Computed values

DFT-r2SCAN gives a (102) slab of tetragonal CuInMg2Se4 [I-42m, tetragonal] a non-dissociative H2 adsorption energy with the r2SCAN functional of -0.12 eV.
DFT-HSE06 gives orthorhombic perovskite InO3Pr a ΔEf of -2.53 eV atom⁻¹.